Calculated properties

trigonal Ta4Nb2C3 (P3m1) was studied in PET-OMat-S (machine-learned potential), where its elastic constant C44 equals 81.73 GPa, its Poisson's ratio (Hill average) equals 0.298, its longitudinal speed of sound in a polycrystal equals 5.424 km/s, its transverse speed of sound in a polycrystal equals 2.909 km/s and its elastic Debye temperature equals 400.7 K.

FrKLiAuTe2 (P3m1) was studied in PET-MAD-S 1.6 (machine-learned potential), where its elastic constant C44 equals 11.14 GPa, its Poisson's ratio (Hill average) equals 0.258, its longitudinal speed of sound in a polycrystal equals 2.700 km/s, its transverse speed of sound in a polycrystal equals 1.543 km/s and its elastic Debye temperature equals 156.9 K.

In2Pb7 (P-31m) was studied in SevenNet-0 (machine-learned potential), where its elastic constant C44 equals 3.04 GPa, its Poisson's ratio (Hill average) equals 0.451, its longitudinal speed of sound in a polycrystal equals 2.003 km/s, its transverse speed of sound in a polycrystal equals 0.600 km/s and its elastic Debye temperature equals 64.70 K.

hexagonal Mn3SnGe2 (P6/mmm) was studied in SevenNet-0 (machine-learned potential), where its elastic constant C44 equals 46.42 GPa, its Poisson's ratio (Hill average) equals 0.321, its longitudinal speed of sound in a polycrystal equals 4.851 km/s, its transverse speed of sound in a polycrystal equals 2.490 km/s and its elastic Debye temperature equals 326.7 K.

tetragonal FePt4Ni4 (I4/mmm) was studied in EAM (force field), where its elastic constant C44 equals 81.49 GPa, its Poisson's ratio (Hill average) equals 0.375, its longitudinal speed of sound in a polycrystal equals 4.147 km/s, its transverse speed of sound in a polycrystal equals 1.853 km/s and its elastic Debye temperature equals 268.9 K.

rhombohedral ordered LaAs0.8P0.2 (R-3m) was studied in SevenNet-l3i5 (machine-learned potential), where its elastic constant C44 equals 44.99 GPa, its Poisson's ratio (Hill average) equals 0.286, its longitudinal speed of sound in a polycrystal equals 4.356 km/s, its transverse speed of sound in a polycrystal equals 2.383 km/s and its elastic Debye temperature equals 256.9 K.

Within PET-OMat-S (machine-learned potential), trigonal Co3Ti2Si (P-3m1) is found to have an elastic constant C44 of 82.75 GPa, a Poisson's ratio (Hill average) of 0.287, a longitudinal speed of sound in a polycrystal of 6.678 km/s, a transverse speed of sound in a polycrystal of 3.648 km/s and an elastic Debye temperature of 524.0 K.

trigonal Co3Pt4Cu5 (P3m1) (on the lattice of Co3Ag4Cu5) was studied in SevenNet-0 (machine-learned potential), where its elastic constant C44 equals 17.85 GPa, its Poisson's ratio (Hill average) equals 0.381, its longitudinal speed of sound in a polycrystal equals 3.824 km/s, its transverse speed of sound in a polycrystal equals 1.675 km/s and its elastic Debye temperature equals 234.1 K.

Within PBEsol, Nb2Ga (I4/mmm) (on the lattice of Nb2Sn) (remark: doubtful: differences from other cells or methods may come from unequal k-meshes, smearings or other settings) is found to have an elastic constant C44 of 40.73 GPa.

Within SevenNet-0 (machine-learned potential), IrPd8 (I4/mmm) is found to have an elastic constant C44 of 76.48 GPa, a Poisson's ratio (Hill average) of 0.374, a longitudinal speed of sound in a polycrystal of 4.323 km/s, a transverse speed of sound in a polycrystal of 1.941 km/s and an elastic Debye temperature of 262.2 K.

Within MACE-MPA-0+D3(BJ) (machine-learned potential), rhombohedral Li2TeBr6 (R-3) is found to have an elastic constant C44 of 6.16 GPa and a Poisson's ratio (Hill average) of 0.261.

trigonal TiRuPt2Si5 (P3m1) was studied in PET-OMat-S (machine-learned potential), where its elastic constant C44 equals 34.72 GPa, its Poisson's ratio (Hill average) equals 0.400, its longitudinal speed of sound in a polycrystal equals 5.111 km/s, its transverse speed of sound in a polycrystal equals 2.089 km/s and its elastic Debye temperature equals 278.2 K.